First-principles data

Calculations on Pb4NaKRb2Sb4 (Cm) with BEEF-vdW (remark: doubtful: it includes the strain energy of another functional's geometry) yield an E_mix (ref. RbKPb2Sb2 and RbNaPb2Sb2, both P3m1) of 5.563 meV/atom. Calculations on Zn4Pd5Sc (P4/mmm) with GGA-PBEsol yield an enthalpy of formation of -0.63 eV per atom. Calculations on substitutional N on the O site (next to 3 Cr and 1 Fe) in AlCr3FeMgO8 (R3m) (1 out of 16) with BLYP (remark: not the ground state) yield a DOS within ~0.4 eV of E_F of 0.320 states/eV per atom, a near-E_F spin polarization of -26.43 %, a net spin magnetic moment per cell of 26.14 Bohr magnetons and a maximum atom-resolved spin moment of 3.696 Bohr magnetons. With PBEsol+SOC, we obtain for a Ni2PdCo(110) slab (P4/mmm) (9.1-Å-thick slab) a theoretical bandgap of 0.00 eV. Calculations on substitutional Pt on the Ag site in GaAgLa6 (C2/m) (1 out of 4) with r²SCAN yield a DOS within ~0.4 eV of E_F of 1.128 states/eV per atom. With r²SCAN+rVV10, we obtain for substitutional Pb on the vanadium site in VCa3N3 (Cmcm) (1 out of 4) a net spin magnetic moment per cell of 1 Bohr magnetons and a maximum atom-resolved spin moment of 0.387 Bohr magnetons. With MS1, we obtain for substitutional Ir on the Pt site in PtFeSb6 (C2/m) (1 out of 4) (remark: doubtful: the moment doesn't fit the electron count, so bands are partly filled on this k-mesh) a net spin magnetic moment per cell of 0.749 Bohr magnetons and a maximum atom-resolved spin moment of 0.504 Bohr magnetons. Calculations on neutral W on the Co site (next to 8 Co, 2 Nb, 1 Ta and 1 W) in Co9WNbTa (Amm2) (supercell of 24 atoms) with r²SCAN yield a DOS within ~0.4 eV of E_F of 0.779 states/eV per atom. With rev-vdW-DF2, we obtain for a Si4CGe3(11-20) slab (P3m1) (9.2-Å-thick slab) an electron affinity of 4.70 eV. Calculations on Ni substituting for Al (site 2 of 3) in SrGa2Al6 (P4/mmm) (1 in 24) with r²SCAN+rVV10 (remark: doubtful) yield a DOS within ~0.4 eV of E_F of 0.376 states/eV per atom. With HISS, we obtain for substitutional Cd on the Fe site in D019 SnFe3 (1 out of 18) (remark: doubtful: the cells may be in different spin or electronic states, so their differences needn't come from the stated change) a DOS within ~0.4 eV of E_F of 0.219 states/eV per atom, a near-E_F spin polarization of -9.25 %, a net spin magnetic moment per cell of 49.95 Bohr magnetons and a maximum atom-resolved spin moment of 3.194 Bohr magnetons. Calculations on neutral Sc on the Hf site in HfScN2 (P6_3/mmc) (supercell of 32 atoms) with r²SCAN+SOC yield a DOS within ~0.4 eV of E_F of 0.256 states/eV per atom.